Calculated properties

According to DFT (PBEsol), the (11-20) facet of hexagonal MoP (film thickness 9.6 Å) has an E$_{vac}$ − E$_F$ of 4.6 eV. At the DFT (PBEsol) level, NbSi$_4$Ti [Amm2] shows a density of states within about 0.4 eV of the Fermi energy of 0.405 states/eV per atom. At the HSE06@PBE level, neutral antisite selenium on the sulfur sublattice (site 2 of 7) in ordered MoSe$_{0.25}$S$_{1.75}$ [Cm] (cell size N$_{atoms}$ = 24) shows a calculated largest E$_g$ near the Fermi energy of 1.190 eV and a calculated E$_{gap}$ (HOMO-LUMO) of 1.190 eV. According to PBEsol+D3(BJ), substitutional chlorine on the selenium site in SeZn [Imm2] (-0.75% (110) epitaxial strain, dopant fraction 1/16) (remark: doubtful: it includes the strain energy of another functional's geometry) has a substitutional energy of 1.2 eV. According to optB88-vdW, a sheet of PtS2 [P-3m1] (1 layer) (remark: doubtful) has a reciprocal of the direction-averaged inverse hole effective mass of 0.812 m0. According to r2SCAN meta-GGA, the (11-20) facet of CdH$_2$SnSr [P3m1] (film thickness 9.5 Å) has an ionisation energy of 4.3 eV. At the DFT-LDA level, substitutional niobium on the tungsten site in a sheet of Te$_2$W (substituted fraction x = 1/12) (remark: doubtful: it includes the strain energy of another functional's geometry) shows a substitutional energy of -1.0 eV. According to DFT-LDA, a (010) slab of orthorhombic Gd1 Ge2 Y1 [#38] (4.3 Å film) has an E$_{vac}$ − E$_F$ of 3.8 eV.